DFT results

[DFT (r2SCAN)] hexagonal VSi2 (vanadium disilicide) (space group P6222), isolated [2-1-10] wire in vacuum, 0.46 nm in diameter,, 6 atoms per repeat, as V2Si4 (remark: magnetic here, unlike the bulk, perhaps spuriously): average relaxation-induced bond strain with respect to the ideal as-cut geometry = -0.6 %, maximum transverse internuclear separation d_max in the wire = 3.1 Å
[DFT (r2SCAN)] tetragonal TiAl (titanium aluminide) (space group P4/mmm), isolated [001] wire in vacuum, 0.78 nm in diameter,, indices of the four-atom cell, 12 atoms per repeat, as Al6Ti6 (remark: magnetic here, unlike the bulk, perhaps spuriously): average relaxation-induced bond strain with respect to the ideal as-cut geometry = -2.7 %, maximum transverse internuclear separation d_max in the wire = 6.1 Å
[DFT (r2SCAN)] cubic RhSi (rhodium silicide) (space group P213), isolated [100] wire in vacuum, 0.59 nm in diameter,, 10 atoms per repeat, as Rh5Si5 (remark: partly reconstructed from the ideal cut): average relaxation-induced bond strain with respect to the ideal as-cut geometry = 4.2 %, maximum transverse internuclear separation d_max in the wire = 4.3 Å
[DFT (r2SCAN)] CoSi2 (space group Fm-3m), free-standing 1.63 nm diameter [110] nanowire, 63 atoms per repeat, as Co21Si42: average relaxation-induced bond strain with respect to the ideal as-cut geometry = -0.8 %, maximum transverse internuclear separation d_max in the wire = 15.4 Å
[DFT (r2SCAN)] hexagonal Ru (ruthenium) (space group P63/mmc), isolated [2-1-10] wire in vacuum, 1.51 nm in diameter,, 36 atoms per repeat (remark: magnetic here, unlike the bulk, perhaps spuriously): average relaxation-induced bond strain with respect to the ideal as-cut geometry = -1.1 %, maximum transverse internuclear separation d_max in the wire = 14.3 Å
[DFT (r2SCAN)] Al (space group Fm-3m), free-standing 0.75 nm diameter [111] nanowire, 19 atoms per repeat: average relaxation-induced bond strain with respect to the ideal as-cut geometry = -1.0 %, maximum transverse internuclear separation d_max in the wire = 6.3 Å
[DFT (r2SCAN)] hexagonal TaN (tantalum nitride) (space group P-6m2), isolated [0001] wire in vacuum, 0.87 nm in diameter,, 16 atoms per repeat, as Ta8N8 (remark: magnetic here, unlike the bulk, perhaps spuriously): average relaxation-induced bond strain with respect to the ideal as-cut geometry = -2.6 %, maximum transverse internuclear separation d_max in the wire = 8.0 Å
[DFT (r2SCAN)] cubic Au (gold) (space group Fm-3m), isolated [111] wire in vacuum, 0.47 nm in diameter,, 7 atoms per repeat: average relaxation-induced bond strain with respect to the ideal as-cut geometry = -3.5 %, maximum transverse internuclear separation d_max in the wire = 3.2 Å
[DFT (r2SCAN)] cubic NiAl (nickel monoaluminide) (space group Pm-3m), isolated [110] wire in vacuum, 1.46 nm in diameter,, 58 atoms per repeat, as Al29Ni29: average relaxation-induced bond strain with respect to the ideal as-cut geometry = -1.0 %, maximum transverse internuclear separation d_max in the wire = 13.6 Å
[DFT (r2SCAN)] tetragonal WSi2 (tungsten disilicide) (space group I4/mmm), isolated [110] wire in vacuum, 0.58 nm in diameter,, 9 atoms per repeat, as W3Si6 (remark: partly reconstructed from the ideal cut; magnetic here, unlike the bulk, perhaps spuriously): average relaxation-induced bond strain with respect to the ideal as-cut geometry = 2.6 %, maximum transverse internuclear separation d_max in the wire = 5.2 Å
[DFT (r2SCAN)] orthorhombic NiSi (nickel monosilicide) (space group Pnma), isolated [001] wire in vacuum, 0.57 nm in diameter,, 12 atoms per repeat, as Ni6Si6 (remark: partly reconstructed from the ideal cut; magnetic here, unlike the bulk, perhaps spuriously): average relaxation-induced bond strain with respect to the ideal as-cut geometry = -3.4 %, maximum transverse internuclear separation d_max in the wire = 4.8 Å
[DFT (r2SCAN)] tetragonal NbAs (niobium arsenide) (space group I41md), isolated [100] wire in vacuum, 1.02 nm in diameter,, 16 atoms per repeat, as Nb8As8 (remark: partly reconstructed from the ideal cut; magnetic here, unlike the bulk, perhaps spuriously): average relaxation-induced bond strain with respect to the ideal as-cut geometry = -0.4 %, maximum transverse internuclear separation d_max in the wire = 9.8 Å